Computed values

formula & space group & system & functional & remark & result \\
\hline
reaction Co(CH2CHCH2)(CO)3(g) + SiH3CH3(g) → CoSi(s) + C2H4(g) + C2H2(g) + 3 CO(g) + 5/2 H2(g) & - & - & ωB97M(2) with measured sublimation enthalpies and rev-vdW-DF2's formation energy of the solid & the same calculation in ωB97M-V missed its lab check & 298 K reaction enthalpy 5.37 eV \\
bis(N,N'-diisopropylacetamidinato)magnesium adsorbed on hydroxylated α-Al2O3(0001), with 15.3 bridging OH per nm² & - & associative (non-dissociative) adsorption at 0.73 nm⁻² & RPBE-D3//r²SCAN+rVV10 & not checked against measurements & E_slab+ads − E_slab − E_ads,free -1.75 eV \\
elementary step CH3C* + O* → CH2C* + OH* on Mo(321) & - & - & harmonic transition-state theory on optB88-vdW//rev-vdW-DF2 & the same calculation in rev-vdW-DF2 missed its lab check on barriers & log10(kf/s⁻¹) at 200 °C, per site at unit coverages 0.6; log10(kf/s⁻¹) at 300 °C, per site at unit coverages 2.8; log10(kf/s⁻¹) at 400 °C, per site at unit coverages 4.3; base-10 logarithm of the per-site reverse rate constant in s⁻¹ at 300 °C and unit coverages 4.6 \\
gaseous ScF3⁻ & - & doublet, anion of: scandium trifluoride & ωB97X-D3(BJ) & - & harmonic vibrational wavenumber (mode 1 of 6, in increasing order) 145 cm^-1; harmonic vibrational wavenumber (mode 2 of 6, in increasing order) 152 cm^-1; harmonic vibrational wavenumber (mode 3 of 6, in increasing order) 158 cm^-1; harmonic vibrational wavenumber (mode 4 of 6, in increasing order) 536 cm^-1; harmonic vibrational wavenumber (mode 5 of 6, in increasing order) 600 cm^-1; harmonic vibrational wavenumber (mode 6 of 6, in increasing order) 601 cm^-1 \\
amorphous InGaZnO4 & - & O atom (bonded to 1 In and 3 Zn; 3.28 Å from the defect) at an O vacancy holding one H (charge +1; as H on metal; the missing O was bonded to 3 In and 1 Zn; nearest metals Zn at 1.8 Å, In at 2.1 Å, In at 2.4 Å, In at 2.5 Å and Ga at 3.6 Å) & LAK on r²SCAN geometries & such values missed their lab check; a learned potential made the glass & oxygen-17 quadrupolar coupling C_Q 2.90 MHz \\
clean (101) facet of anatase-phase TiO2 & - & ordered monolayer of the alcohol C8H18O (R-OH → RO* + H*, R = octyl, H* on a surface anion), 5.17 molecules/nm², 2 per cell & rev-vdW-DF2 & protons moved, so the layer isn't quite the equation's product & n(gauche) for the tail bonds 0 per cell; average number of bonds to the surface 1 per molecule; mean d(O_mol–Ti_surf) 2.07 angstrom \\
LuGe2 & Cmcm & averaged over orientations, single crystal with fully diffuse surfaces & r²SCAN + a Boltzmann size-effect model & not checked against measurements; its bulk resistivity comes from a calculation that missed its lab check & resistivity at 295 K for a film thickness of 5 nm 43.5 μΩ·cm; resistivity at 295 K for a film thickness of 10 nm 35.7 μΩ·cm; resistivity at 295 K for a film thickness of 20 nm 31.7 μΩ·cm; resistivity at 295 K for a film thickness of 50 nm 29.5 μΩ·cm \\
CuAl2 & I4/mcm & randomly placed Cu vacancies, 11.9 per 100 lattice sites, or 36% of the Cu sites & PBEsol & a cell changed shape, which a film might not allow & RMS atomic displacement from lattice sites 0.15 angstrom; largest principal strain against the perfect crystal at equal volume (in any cell, uncertain by up to 2 points) 5.6 % \\
beta-gallium oxide & - & selenium incorporated on the oxygen sublattice (Se(O)), charge 0, on the O site with 3 Ga at 1.84 to 1.94 Å, atom: Ga with 3 O at 1.82 to 1.85 Å and 1 Se at 2.27 Å, 2.3 Å from the defect & HSE06 ΔSCF on r²SCAN geometries & such values missed their lab check, which had only other elements & Ga 2p binding energy shift with respect to the corresponding site in the pristine bulk 0.06 eV; Ga 2p core-level binding energy shift relative to the average over Ga sites in the perfect crystal 0.11 eV \\
free-standing Hf0.5Zr0.5O2 slab (parent phase: polar orthorhombic Pca21, orientation: (001), cation layers: 8) & - & polar direction c, Hf/Zr/Hf/Zr plane sequence, per 26 Å² cell the positive face gains 1 F⁻ and the negative face has as many O replaced with F & r²SCAN on r²SCAN+rVV10 geometries & not checked against measurements; rough, as the bare film leaves this phase & total-energy change from the pristine slab per charge pair introduced at the surfaces, with HF as reactant and H2O as product (negative = exothermic) -2.027 eV \\
gas-phase dissociation SiMe2(NMe2)2⁺ → SiMe2(NMe2) + NMe2⁺ & - & - & ωB97M-V//ωB97X-D3(BJ) & not checked against measurements; a ground state's spin is unsure; the ion is taken intact, though it has a lower isomer & reaction energy for dissociation at 0 K 5.67 eV \\
the gas-phase reaction In(SH)3 → In(SH)2 + SH & - & - & a collision-limit estimate on ωB97M-V//PBE0-D3(BJ) & not checked against measurements & log10 k∞ (s⁻¹), upper bound, 200 °C -15.4; log10 k∞ (s⁻¹), upper bound, 300 °C -9.5; log10 k∞ (s⁻¹), upper bound, 400 °C -5.4 \\
gas-phase dissociative ionization e⁻ + GeH3(SiMe3) → GeH3⁺ + SiMe3 + 2 e⁻ & - & - & CCSD(T)//ωB97X-D3(BJ) & not checked against measurements & minimum energy thermochemically required for the reaction at 0 K 11.24 eV \\
interstitial H in amorphous Ga-Zn oxide (Ga:Zn = 5:1) & - & 174-atom sample no. 5, Fermi level at the conduction band minimum, against ½H2 & DD-PBE0 & a learned potential made the glass; not checked against measurements & E_form (q = +1, most stable site) 0.37 eV; most-stable-site formation energy (charge -1, only hydridic H counted at -1) -0.57 eV; E_form at the most stable site (OH beside 2 trapped e⁻, q = -1) -0.70 eV \\
an extra C atom in amorphous Ru50Ta50 & - & in one cell, at the highest saddle of the easiest endless path, with nearby atoms Ru 1.92, Ru 2.05, Ta 2.07, Ta 2.16 Å away, without zero-point energy & r2SCAN & not checked against measurements; for H in metallic glasses such barriers are mostly above the measured ones; a learned potential made the glass & activation energy of permeation (per atom, from diamond) 1.12 eV; Ea,diff 2.13 eV \\
polar orthorhombic (Pca21) Hf0.5Zr0.5O2 with Ga on 6.25% of the cation sites and compensating vacancies on 1.56% of the O sites & - & (111) film at 0% biaxial strain, one quasi-random Hf15Zr15Ga2O63 cell & LDA & not checked against measurements & mean strain-clamped static permittivity, electronic plus ionic 24.7; through-thickness static dielectric constant at fixed strain 25.5; average high-frequency dielectric constant ε∞ 5.27; low-frequency dielectric constant along [100], the long axis, at constant strain 20.5; ε22(0), electronic plus ionic, at fixed strain 25.4; static dielectric constant along the polar c axis at fixed strain 28.3 \\
a-Ta2O5 with a surface OH coverage of 4.7 per nm² & - & reaction SiMe2(NMe2)2 → SiMe2(NMe2)* + NMe2* (SiMe2(NMe2)2 = bis(dimethylamino)dimethylsilane), cell footprint 1.27 nm², gas pressure set to 10 Pa & transition-state theory on r²SCAN+rVV10 & this method missed its lab check on sticking probabilities; one patch of a glass that a learned potential made; the product can fall back, so it assumes a further step that takes 1 s; the slab has a lower form; with estimated vibrations & log10 of net reaction events per site per second at 150 °C, disregarding competing reactions 1.0; log10 of net reaction events per site per second at 250 °C, disregarding competing reactions -1.5; log10 of net reaction events per site per second at 350 °C, disregarding competing reactions -3.6; log10 of net reaction events per site per second at 450 °C, disregarding competing reactions -5.1 \\
clean Ru(0001) & - & (1-ethyl-1,4-cyclohexadiene)(ethylbenzene)ruthenium adsorbed on a full inhibitor layer of 3-hexyne (bound by hexyne → C6H9* + ½ H2; 3.2 per nm²), less one molecule per cell,, supercell area of 1.57 nm² & transition-state theory on r²SCAN+rVV10 & not checked against measurements; with estimated vibrations & log10 k_des (k_des in s⁻¹) for desorption of the intact molecule at 150 °C 12.2 \\
a-In–Ga–Zn–O with cation ratio In:Ga:Zn = 4:2:3 & - & O atom (bonded to 2 In and 2 Zn at 1.99 to 2.30 Å), undefected host, quenched structure no. 4 & LAK on r²SCAN geometries & such values missed their lab check; a learned potential made the glass & oxygen-17 quadrupolar coupling C_Q 2.99 MHz \\
gas-phase dissociation nBuSH → nPr + CH2SH & - & parent molecule: 1-butanethiol & ωB97M-V//ωB97X-D3(BJ) & not checked against measurements & BDE at 0 K 3.49 eV \\
amorphous indium-gallium oxide (1:5 In:Ga) & - & O atom (bonded to 3 Ga; 3.54 Å from the defect) at interstitial H (charge -1; as a hydroxyl; nearest metals Ga at 2.6 Å, Ga at 2.6 Å, Ga at 2.7 Å, Ga at 2.8 Å and Ga at 2.8 Å) & r2SCAN & such values missed their lab check; a learned potential made the glass; metals trap two of the electrons, and in HSE06 such forms are almost never as stable as charge +1; includes a lasting rearrangement of the glass & oxygen-17 quadrupolar coupling C_Q 4.70 MHz; asymmetry parameter of the nuclear quadrupole interaction 0.10 \\
gaseous Ca(OH) & - & name: hydroxocalcium & binary-encounter-Bethe (BEB) theory on Hartree-Fock orbitals with an ωB97M-V threshold & not checked against measurements & total electron-impact ionization cross section at the peak 6.70 Å²; peak position of the electron-impact ionization cross section 42 eV \\
isolated neutral Ge–In atom pair & - & lowest-energy state found, separate α and β spatial orbitals & scalar-relativistic r²SCAN & - & net number of unpaired electrons at 0.9 Å 1; net number of unpaired electrons at 1 Å 1; net number of unpaired electrons at 1.1 Å 1; net number of unpaired electrons at 1.2 Å 1; net number of unpaired electrons at 1.3 Å 1; net number of unpaired electrons at 1.4 Å 1 \\
the gas-phase dissociative ionization e⁻ + GaMe2(PH3) → GaMe2⁺ + PH3 + 2 e⁻ & - & - & ωB97M-V//ωB97X-D3(BJ) & not checked against measurements & minimum energy thermochemically required for the reaction at 0 K 6.10 eV \\
*Al(CH3) → *Al + *CH3 on RhAl(110), Al/Rh-terminated & - & - & harmonic transition-state theory on RPBE//rev-vdW-DF2 & - & 200 °C forward rate constant, log10(k/s⁻¹) -6.5; 300 °C forward rate constant, log10(k/s⁻¹) -3.2; 400 °C forward rate constant, log10(k/s⁻¹) -0.9; base-10 logarithm of the per-site reverse rate constant in s⁻¹ at 300 °C and unit coverages 9.2 \\
aqueous silicon–silicon bond oxidation in the Si(SiH3)2F–SiH3 cluster model of Si with peracetic acid as the oxidizer & - & explicit solvation by 3 extra waters, 1 molar etchant, oxidation in more than one elementary step & r²SCAN-D4/SMD//B3LYP-D4 & this method missed its lab check & effective activation Gibbs energy at 25 °C (maximum rise above the lowest preceding minimum, reactants included) 38.3 kJ mol⁻¹; log10 of the pseudo-first-order Eyring rate constant per bond in s⁻¹ at 25 °C and 1 mol/L etchant 6.1 \\
a-In–Ga–Zn–O with cation ratio In:Ga:Zn = 3:1:2 & - & O atom (bonded to 4 In and 1 Zn at 2.11 to 2.49 Å), undefected host, quenched structure no. 6 & r2SCAN & such values missed their lab check; a learned potential made the glass; the sign means little, as η is near 1 & oxygen-17 quadrupolar coupling C_Q -2.10 MHz; asymmetry parameter of the nuclear quadrupole interaction 0.92 \\
gaseous Co(OAc)3 & - & - & ωB97M-V//PBE0-D3(BJ) & - & multiplicity (2S + 1) of the ground state 1 \\
gaseous IrOBr3 & - & name: tribromooxoiridium & ωB97M-V without VV10//ωB97X-D3(BJ) & not checked against measurements & α_iso (static, electronic) 16.3 Å3 \\
reaction C6H6* → cyclo[CCHCHCHCHCH]* + H* on Al-terminated γ-TiAl(110) & - & - & r²SCAN+rVV10//rev-vdW-DF2 & not checked against measurements; the slab's lower magnetic state isn't used & reaction energy with each species adsorbed separately 0.19 eV \\
a-In–Ga–Zn–O with cation ratio In:Ga:Zn = 1:1:2 & - & O atom (bonded to 1 In and 3 Zn at 1.93 to 2.11 Å), undefected host, quenched structure no. 2 & r²SCAN with semicore states & such values missed their lab check; a learned potential made the glass & oxygen-17 quadrupolar coupling C_Q 2.33 MHz \\
gas-phase ion-pair formation e⁻ + CaMe2 → CaMe⁺ + CH3⁻ + e⁻ & - & - & CCSD(T)//ωB97X-D3(BJ) & not checked against measurements & minimum energy thermochemically required for the reaction at 0 K 7.65 eV \\